Computed values

At the r2SCAN level, Al2 Cu1 N4 P1 (space group Pnma) shows a shear modulus μ of 104 GPa and a Young's modulus of elasticity of 268 GPa.
At the HSE06 level, δ-strontium metasilicate shows a computed E_gap of 6.19 eV.
At the r2SCAN level, Li13InNb14O28 (space group P3) shows a bulk modulus B of 159 GPa.
According to r2SCAN, SrZrO3 (strontium zirconate) (space group R-3c) has a mass density of 5.40 g/cm³ and a cohesive energy (E_coh) of 6.79 eV atom⁻¹. As measured, SrZrO3 (Pnma) has a density of 5.48 g/cm³.
According to r2SCAN, Mg1 O12 Zr6 (space group R-3) has an elongation of the Wulff shape of 1.03, an ECS flatness of 1, an area-weighted mean surface energy from the Wulff construction of 1.12 J/m^2 and an E_form (5 nm NP) of -3.399 eV atom⁻¹.
At the RPBE level, the (221) surface of Co3 Pt5 (space group Cmmm) (remark: on (221), next to Co) shows an activation barrier Ea for O2(ads) dissociation calculated with the RPBE functional of 0.25 eV and an O2 dissociation TS energy (RPBE) of -0.55 eV.
At the r2SCANh level, CaMn2O4 (space group Fddd) shows a heat of formation of -2.46 eV atom⁻¹.
According to r2SCAN, Cu1 In8 Mg2 (space group P4/mmm) has a mean energy for a set of vacant lattice sites of 0.19 eV.
At the r2SCANh level, N2 Na1 Re1 (space group P-6m2) shows a mean atomic volume of 10.4 A^3/atom.
At the HISS level, Cs1 K1 Si2 (space group I4_1/acd) shows a band gap calculated with HISS of 1.94 eV and a computed HISS minimum direct gap minus fundamental gap of 0.18 eV.
According to r2SCAN, interstitial H in GaAlN2 (space group Pna21) has a binding energy for single-H insertion of -2.94 eV, a relaxation volume of one H interstitial of 2.3 Å^3 and a ΔM_tot of the cell on adding one H atom of 1 μ_B.
According to r2SCAN, the (113) surface of Ga1 Ge3 Ti2 (space group Pmma) has a γ_surf of 1.33 J/m^2.
At the r2SCAN level, the (131) surface of Ge6 Pt1 Sc2 (space group Cmmm) shows a work function of 4.29 eV.
At the r2SCAN+U level, Mo1 O5 Ta1 (space group C2/m) (remark: the magnetic order is undecided) shows a net magnetization of 0.00 μB/atom.
At the r2SCAN level, the (105) surface of B2 Co2 La1 (space group I4/mmm) (without spin polarization) shows a work function of 2.92 eV.
According to HSE06, Li4Sr4Sb3As (space group Pm) has a computed E_gap of 1.31 eV.
According to r2SCAN, Ga1 Nd1 O4 Sr1 (space group Pna2_1) has an absolute CBM offset between spin channels of 0.00 eV, an energy separation to the next conduction band at the CBM of 0.13 eV, a smallest separation ΔE_min to the next band for near-edge hole states of 0.00 eV, a minimum eigenvalue of the hole effective-mass tensor of 0.85 m_0, an abs(Ev↑ − Ev↓) of 0.00 eV and a separation ΔE between the top valence band and the next lower band at the hole band edge of 0.00 eV.
At the HSE06 level, SiO2 (silica) (space group P-62c) shows a computed E_gap of 7.31 eV. Experimentally, SiO2 (phase not stated) has a band gap of 9.0 eV (indirect).
According to r2SCAN+D4, TaTe2 (tantalum ditelluride) (space group Pnma) has an area-weighted mean surface energy from the Wulff construction of 0.37 J/m^2, a percentage area of the main crystallographic form in the equilibrium habit of 45 %, an ECS flatness of 2.04, an elongation of the Wulff shape of 1.13, an equilibrium morphology sphericity of 0.83 and an E_form (5 nm NP) of -0.319 eV atom⁻¹.
At the r2SCAN+rVV10 level, Na4W5S20 (space group P1) shows a mean atomic volume of 23.3 A^3/atom.
At the r2SCAN+rVV10 level, the (10-12) surface of LiSr2SbTe (space group P63/mmc) shows a γ_surf of 0.73 J/m^2.
At the HSE06 (on a learned potential's structures, which DFT didn't relax again where its forces were small, with any size correction from that potential's own relaxations, and in HSE06's lattice) level, cubic lanthanum aluminate (space group Pm-3m) (remark: here with no correction for the supercell's size) shows an Em (Cu_i, lowest-barrier path, HSE06) of 1.04 eV.
At the r2SCAN level, As4 Ge3 Nb6 Ni16 (space group R-3m) shows a mass density of 9.14 g/cm³, a formation energy ΔEcp relative to the most competing phases of 44 meV per atom, a cohesive energy (E_coh) of 5.06 eV atom⁻¹ and a total density of states (TDOS) at EF of 0.81 per eV per atom.
According to r2SCAN+rVV10, Ni3GaSb (space group P-6m2) has a mass density of 8.91 g/cm³, a formation energy ΔEcp relative to the most competing phases of -7 meV per atom, a cohesive energy (E_coh) of 4.43 eV atom⁻¹ and a total density of states (TDOS) at EF of 0.45 per eV per atom. Measurements on Ni3GaSb (ε, hexagonal, P63/mmc) find a density of 8.56 g/cm³ (calculated from lattice parameters, X-ray density).